Simulation summary

GGA-PBEsol gives MgZn2S3 (P3m1) a lowest optical phonon at the zone centre (negative if imaginary) of 30.59 cm⁻¹, a mean electronic relative permittivity of 5.362, a long-wavelength refractive index (mean over directions) of 2.316 and a birefringence (extraordinary less ordinary index) of -0.027.

PET-OMAD-S (machine-learned potential) predicts that Ag3Cu3In2 (Pm) has a lowest optical phonon at the zone centre (negative if imaginary) of 58.43 cm⁻¹.